First-principles data

4H-SiC in P63mc, interstitial Ta, net spin 1 μB at charge +4 and 0 μB at charge +3 by r2SCAN (remark: the same atoms are lower as another defect; an unsure charge correction; one charge would lose its carrier to a band; such energies were too low in their lab check) → vertical PL energy, conduction band electron captured by the defect at q = +4 2.24 eV, Franck-Condon photoionization energy for hole release from charge +4 0.37 eV
free pair of neutral selenium and platinum atoms, lowest electronic state found, head-on collision, by centre-of-mass energy by scalar-relativistic r2SCAN (remark: not checked against measurements) → minimum interatomic separation R_min in a collision at 300 eV 0.927 Å, minimum interatomic separation R_min in a collision at 1000 eV 0.686 Å, minimum interatomic separation R_min in a collision at 3000 eV 0.507 Å
breaking of the Si-O bond in a cluster model of SiO2, Si(OH)F2-OSiH3, on reaction with HF2⁻ in the aqueous phase, no further explicit waters, etchant at 1 mol/L, associative path by B3LYP-D4/C-PCM (remark: this method missed its lab check; with so few waters the separated reactants lie too high, so the etchant seems too reactive) → ΔG at 25 °C from the lower to the upper of the two points defining the ωB97M-V barrier 48.2 kJ/mol
ruthenium (0001) surface with a quarter of its top-layer atoms replaced by aluminum by PBEsol (remark: the added element's arrangement is assumed) → E_vac − EF 4.9 eV
the gas-phase dissociative ionization e⁻ + SiF3(OPh) → SiF2(OPh) + F⁺ + 2 e⁻ by B2GP-PLYP-D3(BJ)//ωB97X-D3(BJ) (remark: not checked against measurements) → minimum energy thermochemically required for the reaction at 0 K 24.31 eV
diamond-cubic Ge in Fd-3m, P on Ge's site, charge +1, no free-carrier scattering by HSE06 (partly with r2SCAN force constants) + T-matrix and Boltzmann transport (remark: the same calculation in r2SCAN missed its lab check on dopants that give free carriers) → critical defect density nc for a 10% loss of lattice thermal conductivity (LTC) at 300 K 7.6e+19 cm^-3
Re_Mo defect in a free-standing 2H-MoS2 monolayer by HSE06 (remark: depends on the cell's size; a hybrid suits the metal reservoir poorly; a lower bound, as the guest's own compounds aren't counted; not checked against measurements) → formation energy of the neutral defect (Mo-rich, Re from hcp Re) 1.90 eV, formation energy of the neutral defect (S-rich, Re from hcp Re) -1.02 eV
clean Si-Co-Si trilayer-terminated CoSi2(111), surface Si atom (bonded to 3 Co, and to N of the adsorbate; 0.1 Å above the adsorbate-free surface's top heavy atom; one of 2 alike) beside intact adsorbed HfCp(NMe2)3, coverage 0.91 per nm² by r2SCAN on r2SCAN+rVV10 geometries → Bader effective charge of silicon in the ground state 0.92 e, net Bader charge of the core-ionized silicon atom, core-hole charge included 0.06 e
atomic H adsorbed on Al/Ni-terminated NiAl(110) precovered with 7.5 Al(CH3) per nm², 0.94 nm² cell by rev-vdW-DF2 → nearest surface Ni distance from adsorbate H 1.68 Å
tetragonal Pt2Si in #139, O_{i} defect by r2SCAN + defect scattering theory (remark: not checked against measurements; spin-orbit coupling would change it) → isotropic average of the dilute-limit defect resistivity per at.% 15.0 μΩ cm per at.%, dρ_0,a/dc (c → 0) 17.2 μΩ cm per at.%, c-axis residual resistivity per atomic percent in the dilute limit 10.8 μΩ cm per at.%
diffusion of the Si vacancy along the coincidence interface of Si-terminated NiSi2(111) with Si-terminated 3C-SiC(111), matched at 9:13 surface cells, rotated by 13.9°, SiC strained by 2.9% and 2.9% by PBEsol (remark: the same calculation in r2SCAN missed its lab check; an idealized interface) → defect segregation energy with respect to bulk NiSi2 (negative = bound) 0.15 eV
thermal ALD of NbSi2 on Si-terminated NbSi2(10-12) from NbCp(CO)4, then SiH3CH3, doses: 10 Pa for 2 s then 100 Pa for 10 s, with 5 s purges by a mean-field microkinetic model on r2SCAN+rVV10//rev-vdW-DF2 (worse than guessing on published processes) (remark: this model missed its lab check; the model has no sink for the precursor's carbon, so any that stays limits growth; saturation is unsure, as dense layers rebuild the surface; no growth of NbSi2, with solid SiC favoured; that may be false, as this functional puts deposition too far uphill; not yet steady) → net number of Nb atoms deposited per unit area per cycle at 300 °C 0.00 atoms/nm², net number of Si atoms deposited per unit area per cycle at 300 °C 0.00 atoms/nm², net number of Nb atoms deposited per unit area per cycle at 400 °C 0.00 atoms/nm², net number of Si atoms deposited per unit area per cycle at 400 °C 0.00 atoms/nm²
Mo on Si's site in a stack of amorphous SiO2 between Mo(110) electrodes with 1.8 more O per nm², 2.4 Å from the electrode's outer plane at interface 1, at a site bonded to 4 O, 8.9×10¹³ per cm² by r2SCAN (remark: one site in one model; includes another atom's leaving its site; includes a wider rearrangement of the stack; only its sign was checked against measurements) → electron Schottky barrier shift (positive if the effective work function rises) 0.28 eV
protonolysis reaction Ga(CH3)3(g) + HCOOH(g) → Ga(HCOO)(CH3)2(g) + CH4(g) by ωB97X-D3(BJ) → S(TS) − S(separated reactants) at 298 K and 1 bar on the singlet spin surface -177.4 J/(mol K), ZPE(TS) − ΣZPE(isolated reactants) for the singlet path -2.6 kJ/mol
an 8-layer stack of H-MoTe2 in AbA BcB CaC AbA BcB CaC AbA BcB stacking, sites lettered from the bottom, anions in capitals by rev-vdW-DF2 with spin-orbit coupling (remark: not checked against measurements) → V_8 − V_7 (mean electrostatic potential at each layer's atoms, layers numbered from the bottom) -65.2 mV
polar orthorhombic HfO2 in #29, C_{O}–C_{O} center, in its lowest form at each charge by HSE06 (remark: not checked against measurements) → charge-state transition level (+2/+1) referenced to the VBM 3.40 eV, rate of change with pressure of ET − EV for the (+2/+1) level -8 meV/GPa, d(EC − ET)/dp, +2/+1 level 17 meV/GPa
TiN(111)/o-Hf0.5Zr0.5O2/TiN(111) capacitor with 5.6 excess O atoms/nm², O atom (bonded to 3 Ti at 2.17 to 2.27 Å and 2 Zr at 2.18 to 2.43 Å; 3.3 Å from the defect's centre; 1.4 Å outside the electrode's outer plane that the polarization points away from) at Cl on O's site (1.6 Å into the orthorhombic Hf0.5Zr0.5O2 from the electrode's outer plane that the polarization points away from) in a stack by PBEsol ΔSCF on r2SCAN geometries (remark: atoms' shifts narrowly missed their lab check; one small model of the interface; the oxide has a head-to-head domain wall) → EB(O 1s, with defect) − EB(O 1s, same atom without defect) 0.24 eV, O 1s binding-energy shift excluding final-state screening, vs. the same atom with no defect 0.24 eV, final-state contribution to the O 1s core-level shift relative to the same atom without the defect 0.00 eV
Ga2O3 with an amorphous structure, O atom (bonded to 3 Ga; 3.41 Å from the defect) at an O vacancy holding two H (charge 0; as two H on metals; the missing O was bonded to 3 Ga; nearest metals Ga at 1.6 Å, Ga at 1.8 Å, Ga at 2.7 Å, Ga at 2.8 Å and Ga at 3.4 Å) by HSE06 on r2SCAN geometries (remark: such values missed their lab check; a learned potential made the glass) → C_Q(¹⁷O) 5.28 MHz
Cl loss from TiCl4* to give TiCl3* and Cl* on the Si-terminated (111) facet of C54-type TiSi2 already carrying 8.8 Si adatoms per nm², 1.36 nm² cell by harmonic transition-state theory on rev-vdW-DF2 (remark: this method missed its lab check on clean surfaces' barriers; may be too fast, as any rise to the separated fragments isn't counted) → log10 of the forward rate coefficient in s⁻¹ at 200 °C 8.8, log10 of the forward rate coefficient in s⁻¹ at 300 °C 9.4, log10 of the forward rate coefficient in s⁻¹ at 400 °C 9.8, common logarithm of the reaction probability per molecule striking the surface from the gas at 300 °C -2.2
the reaction Al(EtCp)Cl* → Al(EtCp)* + Cl* on Al/Ir-terminated IrAl(110) by rev-vdW-DF2 → breaking Al-Cl bond distance at the TS 3.31 Å, ν_imag of the transition state (magnitude, slab frozen) 84 1/cm, transition-state net Bader charge of the adsorbate 0.04 e, ΔZPE‡ (forward) -0.04 eV
the reaction CH2C(CH2)O* → CH2C(CH)O* + H* on Pt(111) by harmonic transition-state theory on r2SCAN+rVV10//rev-vdW-DF2 (remark: the same calculation in rev-vdW-DF2 missed its lab check on barriers) → log10 of the forward rate coefficient in s⁻¹ at 200 °C 3.5, log10 of the forward rate coefficient in s⁻¹ at 300 °C 5.3, log10 of the forward rate coefficient in s⁻¹ at 400 °C 6.5, 300 °C reverse rate constant per site at unit coverages, log10(k/s⁻¹) 6.5
single Nb atom on freestanding monolayer h-BN with a divacancy, where it lands, in a periodic sheet of 70 atoms by r2SCAN+rVV10 → highest occupied eigenvalue aligned to the electrostatic vacuum potential on the atom's side -4.15 eV, LUMO energy relative to the vacuum level on the atom's side -2.80 eV
Ir(CH2CHCH2)(CH2CHCH)* → Ir(CH2CHCH2)* + CH2CHCH* on Ir(111) by harmonic transition-state theory on RPBE//rev-vdW-DF2 → log10 of the forward rate coefficient in s⁻¹ at 200 °C 10.5, log10 of the forward rate coefficient in s⁻¹ at 300 °C 11.1, log10 of the forward rate coefficient in s⁻¹ at 400 °C 11.5, 300 °C reverse rate constant per site at unit coverages, log10(k/s⁻¹) 8.3
Σ5 (110)/(7-10)[001] asymmetric tilt grain boundary in bcc W by r2SCAN → distance from the center of the largest interstitial hole to the nearest nucleus 2.19 Å
amorphous In-Ga-Zn oxide (In:Ga:Zn = 2:1:3), O atom (bonded to 1 Ga and 3 Zn; 3.02 Å from the defect) at an O vacancy holding two H (charge +2; as one H on metal and a hydroxyl; the missing O was bonded to 1 In and 2 Zn; nearest metals Zn at 1.9 Å, In at 2.2 Å, Zn at 2.4 Å, In at 3.1 Å and Zn at 3.6 Å) by r2SCAN (remark: such values missed their lab check; a learned potential made the glass) → C_Q(¹⁷O) 3.24 MHz, EFG asymmetry parameter η 0.46
TiO2 in the rutile structure with N on 1 of the O sites and H on 1 of the interstitial sites in 8 formula units, lowest arrangement found, stress-free, space group Cm, the ideal rutile cell's axes a ≤ b, single domain at 0 K and fixed strain by r2SCAN+rVV10 with its own Born charges and ε∞ (remark: this method missed its lab check; a very soft mode makes the permittivity uncertain along one axis; undoped rutile TiO2 comes out much too soft) → static relative permittivity along the a axis 138, b-axis static dielectric constant 173, static relative permittivity along the c axis 279
the reaction Si2H6* + F* → SiH3SiH2* + HF* on Si-terminated tetragonal MoSi2(112) by RPBE//rev-vdW-DF2 (remark: a lower path, on which other bonds change too, may exist) → activation energy Ea (reference: reactants adsorbed separately) 2.00 eV
adsorbed HCOOH on hydroxylated anatase-TiO2(001), 4.7 terminal OH/nm², coverage 0.78 per nm², intact by r2SCAN+rVV10 (remark: the real surface's reconstruction is left out) → slab deformation energy 0.40 eV, adsorbate preparation energy 0.16 eV, interaction energy between the deformed adsorbate and the deformed surface -1.45 eV, ΔEc,nl on adsorption (nonlocal dispersion term) -0.14 eV, ΔE_ZPE on adsorption 0.04 eV, highest harmonic wavenumber of the adsorbate 3057 1/cm
amorphous SiO2 with 4.1 OH per nm², carrying the product of O-H* + MoOCl4 → O-MoOCl3* + HCl, H2 adsorbed, 1.45 nm² cell by transition-state theory on HSE06-D3(BJ)//r2SCAN+rVV10 (remark: not checked against measurements; one patch of a glass that a learned potential made; the slab has a lower form) → log10 of the first-order rate constant for molecular desorption in s⁻¹ at 150 °C 11.9, log10 of the first-order rate constant for molecular desorption in s⁻¹ at 250 °C 11.8, log10 of the first-order rate constant for molecular desorption in s⁻¹ at 350 °C 11.7, log10 of the first-order rate constant for molecular desorption in s⁻¹ at 450 °C 11.6
gaseous CFCl2, name: dichlorofluoromethyl radical by ωB97M-V//ωB97X-D3(BJ) → C 2p AO contribution to the excess-electron MO (optimized anion) 34 %, Cl 3p AO contribution to the excess-electron MO (optimized anion) 30 %, C 2s AO contribution to the excess-electron MO (optimized anion) 24 %, F 2p AO contribution to the excess-electron MO (optimized anion) 8 %, rms radius of the added electron's orbital at the anion equilibrium geometry 1.7 Å
gas-phase SH⁺ formation via e⁻ + MoF5(SH) → MoF5 + SH⁺ + 2e⁻ by r2SCAN-D4//ωB97X-D3(BJ) (remark: not checked against measurements) → minimum energy thermochemically required for the reaction at 0 K 12.04 eV
gas-phase bond fission of GeH3(SiH3) yielding GeH2(SiH3) + H by ωB97M-V//ωB97X-D3(BJ) (remark: not checked against measurements) → BDE(0 K) 3.44 eV